Computed values

PBEsol predicts that a 2D form of WTeO has a CBM depth below vacuum of 3.32 eV.

PET-OMat-S (machine-learned potential) gives NbCo$_2$Ti (P4/mmm) a heat of formation of -0.26 eV atom⁻¹.